Computed values

Calculations on Ti4Fe3RuAl8 (space group P-43m) with AM05 yield a CBM effective mass of 3.24 m0.
Calculations on Ti8FeCo7 (space group I4/mmm) (close pair) with DFT (r2SCAN) yield a D(E) averaged from about 0.4 eV below to about 0.4 eV above EF of 0.576 states/eV per atom, a near-EF spin polarization of 60.49 %, a net magnetic moment of the simulation cell (spin only) of 12.32 μB, a maximum local spin moment of 1.430 μB and a pair interaction energy (negative = attractive) of 0.015 eV.
With HSE12+SOC, we obtain for a (001)-oriented slab of Y5Ir2 (about 7 Å thick, with copper in place of the outermost iridium) a calculated band gap Eg of 0.0 eV.
Calculations on a V_W^0 center in WPt5 (space group R32) (W-rich limit, 24-atom supercell) with DFT (r2SCAN) yield a defect formation energy of 1.8 eV.
Calculations on a (001)-oriented slab of NbV6Mo2 (around 9 Å in thickness, indices relative to the ordered structure's axes) with vdW-DF-cx yield a calculated band gap Eg of 0.0 eV.
Calculations on a (110)-oriented slab of MgAuIn (about 9 Å thick, with silver in place of the outermost gold) with DFT-PBEsol yield a mean nearest-neighbour distance of 2.731 Å, a thickness d from the bottommost to the topmost atom of 6.895 Å and a nearest-neighbour distance from a substitution site to the rest of the slab of 2.732 Å.
Calculations on a (100)-oriented surface of Ca2MgSe3 (space group Immm) (film thickness 6.1 Å) with DFT (r2SCAN) yield a conduction band minimum below the vacuum level of 3.4 eV.
Calculations on a (10-10)-oriented surface of Ru3PtGa4 (space group R-3m) (film thickness 6.1 Å) with hybrid DFT (HSE06) yield a work function Φ of 4.5 eV.
With DFT-PBEsol, we obtain for a (010)-oriented surface of ordered MgS0.5Se0.5 (space group Pmmn) (film thickness 5.3 Å) a mean nearest-neighbour distance of 2.572 Å, a film thickness measured between the outermost atomic centers of 3.103 Å and a shortest interatomic contact of 2.509 Å.
Calculations on a (101)-oriented surface of W2Cr (space group I4/mmm) (film thickness 11.6 Å) with DFT (r2SCAN) yield a work function Φ of 3.8 eV.
With DFT (r2SCAN), we obtain for a (100)-oriented surface of Ba4Sr3Ca2 (space group C2/m) (film thickness 9.0 Å) a surface energy of 0.4 J/m².
Calculations on LaAuGa6 (space group P4/mmm) with DFT (LDA) (remark: doubtful: it includes the strain energy of another functional's geometry) yield a ΔHf of -0.5 eV atom⁻¹.
Calculations on a V_Y^0 center in Y2Ge2Bi (space group P4/mbm) (30 atoms per supercell) with HSEsol yield a D(E) averaged from about 0.4 eV below to about 0.4 eV above EF of 0.381 states/eV per atom.
Calculations on a (010)-oriented surface of BaYCuSe3 (space group P21/m) (film thickness 4.1 Å) with hybrid DFT (HSE06) yield a calculated band gap Eg of 2.9 eV.
With DFT-PBEsol, we obtain for a (010)-oriented surface of ThTlTe2Br (space group P21/m) (film thickness 8.9 Å) a calculated band gap Eg of 1.5 eV.
With hybrid DFT (HSE06), we obtain for a V_La^0 center (site 1 of 2) in La3ZnO6 (space group Cmc21) (40 atoms per supercell) a D(E) averaged from about 0.4 eV below to about 0.4 eV above EF of 0.630 states/eV per atom.
With DFT-PBEsol, we obtain for the (100) surface of Pt2GeSi (space group Pmc21) (9.1 Å film) a surface energy of 1.5 J/m².
Calculations on AuIn6Bi2 (space group P2/m) with WC yield a calculated band gap Eg of 0.0 eV.
With PBEsol+DMFT, we obtain for a (110)-oriented surface of Ag2PdCoF6 (space group P-1) (film thickness 9.6 Å) a largest paramagnetic-state d-shell local moment at long times of 2.874 μB and a maximum instantaneous local moment of a d shell of 2.895 μB.
Calculations on a Ga_Sn center in LaPt3Sn (space group P2) (1/6 substitution) with DFT (r2SCAN) yield a D(E) averaged from about 0.4 eV below to about 0.4 eV above EF of 0.402 states/eV per atom.
Calculations on a Pb_Ga center (site 2 of 2) in Ga3AlAs2Sb2 (space group C2) (1/12 substitution) with hybrid DFT (HSE06) yield a calculated widest band gap in the vicinity of the Fermi level of 0.415 eV and a calculated highest occupied to lowest unoccupied eigenvalue gap of 0.000 eV.
With r2SCAN-L, we obtain for LaY2B6 (space group R-3m) a volume per atom of 13 Å³/atom.
With DFT (r2SCAN), we obtain for a Ta_Cu^0 center in Ta5Cu4Ge4 (space group P-1) (26 atoms per supercell) an average displacement of first-nearest-neighbor atoms away from the defect site of 0.040 Å and a largest displacement of a host atom of 0.120 Å.
With DFT (r2SCAN), we obtain for KTlCl2 (space group P4/mmm) a lattice parameter a of 5.382 Å and a unit-cell parameter c of 3.803 Å.